Simulation summary

| Formula | Space group | System | Method | Remark | Result |
|---|---|---|---|---|---|
| In2 Ir5 Sn5 | I4mm, no. 107 | - | PBEsol | doubtful: the average over energy may be far from the value at the Fermi level itself, and can even change the other way | density of states within about 0.4 eV of the Fermi level 0.405 states/eV per atom |
| Co2 Ga1 Nb1 | Fm$\bar{3}$m, no. 225 | - | r2SCAN+rVV10 | - | density of states within about 0.4 eV of the Fermi level 0.249 states/eV per atom; spin polarisation near the Fermi level 79.37 %; largest spin moment on one atom 1.160 μB |
| Hf1 Pt2 S10 Ta2 | P$\bar{1}$, no. 2 | Cl$_{\mathrm{S}}$ (next to 1 Hf and 2 Ta), on 1 of 20 sublattice sites | r²SCAN | - | density of states within about 0.4 eV of the Fermi level 0.315 states/eV per atom |
| Ag3 Ba2 Ga6 Hg1 | P$\bar{6}$m2, no. 187 | - | r2SCAN-L | - | density of states within about 0.4 eV of the Fermi level 0.362 states/eV per atom |
| Al1 Cu10 Ga2 Zn3 | Amm2, no. 38 | - | EV93 | - | density of states within about 0.4 eV of the Fermi level 0.259 states/eV per atom |
| Ba4SrCa3 | P4/mmm | Na substituting for Sr, 1 in 4 | HSE06 | - | density of states within about 0.4 eV of the Fermi level 1.337 states/eV per atom |
| Co8 Ir3 Rh5 | P3m1, no. 156 | Fe$_{\mathrm{Co}}$ (site 8 of 8), 12.5% Fe-doped | PBEsol | - | density of states within about 0.4 eV of the Fermi level 1.212 states/eV per atom; spin polarisation near the Fermi level -19.11 %; net spin moment of the cell 15.68 μB; largest spin moment on one atom 2.663 μB |
| Co3 Ni1 S1 Se7 | Cm, no. 8 | - | rVV10 | - | density of states within about 0.4 eV of the Fermi level 0.666 states/eV per atom; energy of mixing from Co3NiSe8 and Co3NiS8 in the C2/m structure 1.527 meV/atom |